Computed values

Calculations on Ba₂Sc₂B₄O₁₁ (space group P-1) with DFT (r2SCAN) yield a net spin moment of 0.00 Bohr magnetons per atom. With DFT (r2SCAN), we obtain for ordered K₀.₅Na₀.₅BaB₆Se (space group I-4m2) a ΔHf of -0.62 eV/atom. Calculations on the (32-1) surface of NbCu2Au15In2 (space group C2/m) with DFT (r2SCAN) (remark: on (32−1), with the saddle 0.27 eV below the gas) yield a dissociative adsorption barrier of gas-phase H₂ (r2SCAN) of 0 eV. Calculations on CoMn7O8 (space group F-43m) with DFT (r2SCAN) yield a crystallographic density Dx of 4.71 g/cc, an energy relative to competing phases of 58 meV/atom and an energy of cohesion of 4.94 eV/atom. With hybrid DFT (HSE06), we obtain for claudetite II (arsenic(III) oxide) a calculated energy gap of 5.15 eV. In experiments on it, the band gap is 4.0 eV (monoclinic). Calculations on a neutral Mg vacancy in Mg5Tl2In12Si5As4P20 (space group I-42m) (Mg-rich) with DFT (r2SCAN) yield an E_f of 4.20 eV. With DFT (r2SCAN), we obtain for neodymium tantalate (NdTaO₄) (space group P2₁/c) a crystallographic density Dx of 8.13 g/cc and an energy relative to competing phases of 14 meV/atom. Calculations on Cu2IrO3 (space group C2/m) with DFT (r2SCAN) yield a ΔHf of -0.63 eV/atom. With DFT-PBEsol, we obtain for CaNiGa (space group P4/nmm) a modulus of rigidity (G) of 27 GPa and a Young's modulus of 69 GPa. With DFT (r2SCAN), we obtain for a (10-2) slab of ScCu₂YS₄ (space group P2/m) a surface energy γ of 0.48 J m⁻². With DFT (r2SCAN), we obtain for Ga₃Co₄Ni₄LiO₁₆ (space group P-4m2) a crystallographic density Dx of 5.90 g/cc, an energy relative to competing phases of 22 meV/atom, an energy of cohesion of 4.86 eV/atom and a N(EF) of 0.19 per eV per atom. With DFT (r2SCAN), we obtain for Al₁₈AsN₁₇ (space group Fmm2) a ΔHf of -1.46 eV/atom. With DFT (r2SCAN), we obtain for a (10-1) slab of MoZr₅N₆ (space group C2/m) a r2SCAN energy change on adsorption of H₂O without dissociation of -0.84 eV. With DFT (r2SCAN), we obtain for LuV31C31H (space group C2/m) a volume of 9.1 Å3/atom. With hybrid DFT (HSE06), we obtain for MoTe (space group P6₃/m) a calculated smallest direct band-gap energy Eg,dir of 0.38 eV and a calculated band gap with SOC of 0.30 eV. Calculations on MgBa₂H₆ (space group R-3m) with hybrid DFT (HSE06) yield a calculated smallest direct band-gap energy Eg,dir of 3.90 eV and a calculated band gap with SOC of 3.90 eV. With DFT (r2SCAN), we obtain for a neutral vacancy on the lead sublattice (V_Pb) in lead(II,IV) oxide (Pb₃O₄) (space group P4₂/mbc) a change in total cell magnetization due to one vacancy of 0.00 Bohr magnetons. With r2SCAN0, we obtain for VHf₇Al₁₅BeO₄₀ (space group P1) a volume of 10.9 Å3/atom. Calculations on a (101) slab of Os₂Re₂ZrY (space group C2/m) with DFT (r2SCAN) yield an E_vac − EF of 3.89 eV. Calculations on Ti₄Ga₂N₃ (space group P-3m1) with DFT (r2SCAN) yield a crystallographic density Dx of 5.78 g/cc, an energy relative to competing phases of 52 meV/atom, an energy of cohesion of 5.73 eV/atom and a N(EF) of 0.46 per eV per atom. With r2SCAN, against HSE06's band edges, we obtain for phosphorus incorporated on the sulfur sublattice (P_S) in CuLiSiS₃ (space group C222₁) a dopant acceptor ionization energy EA − EV of 1.29 eV and a distance of the deepest charge transition level from the closer band edge of 1.29 eV. With r2SCAN+U, scaled to measurement, we obtain for ZnMgSiO₄ (space group Pnma) a Mn²⁺ emission energy (r2SCAN+U) of 1.91 eV. Calculations on Ti₈Ga₈O₂₇S (space group P1) with hybrid DFT (HSE06) yield a calculated energy gap of 4.13 eV. Calculations on Be₂CdMg₂Te₅ (space group P2₁) with hybrid DFT (HSE06) yield a calculated energy gap of 3.12 eV.